Computed values

At the DFT-PBEsol level, Eu₂FeH₆ (Fm3̄m, No. 225) (+1% biaxial (001) strain at constant perpendicular cell length) shows a highest spin magnetic moment among all atomic sites of 6.558 μB, a total energy per atom referenced to zero strain of 0.772 meV per atom and a mean in-plane stress (negative in compression) of 1.568 GPa. According to PBEsol on HSE06 bands + spin-orbit coupling, Ca2SnS3 (P-3m1) has a mean mobility of electrons over crystal directions at 300 K of 54.01 cm²/Vs, a μe,ab (300 K) of 65.17 cm²/Vs and a μe along c at 300 K of 31.69 cm²/Vs. According to DFT-PBEsol, GaTaSe₄ (P2/c, No. 13) has a mass density of 6.568 g/cm³, a mean nearest-neighbour distance of 2.438 Å, a cell length a of 5.981 Å, a b-axis lattice constant of 7.586 Å, a unit-cell parameter c of 6.451 Å and a β angle of the conventional unit cell of 101.8 deg. At the PET-OMat-S (machine-learned potential) level, ordered Cd₀.₈Hg₀.₂Se₀.₄Te₀.₆ (Imm2, No. 44) shows an isotropic shear modulus μ (Hill approximation) of 14.40 GPa, a VRH Young's modulus of 38.32 GPa, a Poisson's ratio (Voigt–Reuss–Hill average) of 0.330, a polycrystalline P-wave velocity of 3.114 km s⁻¹, a polycrystalline transverse sound velocity of 1.568 km s⁻¹ and an elastic Debye temperature θD of 162.0 K. At the rVV10 level, ZrVS₄ (Cm, No. 8) shows a mean atomic volume of 20.2 Å3/atom. According to mBEEF, TiMnCoSn (F4̄3m, No. 216) has a calculated minimum direct energy gap of 0.632 eV. According to WC, In₂GaPBi₂ (P3m1, No. 156) has a density of states within about 0.2 eV of the Fermi energy of 0.127 states/eV per atom. According to DFT-HSE06, VMnZn (I4mm, No. 107) has an enthalpy of formation of 0.48 eV atom⁻¹.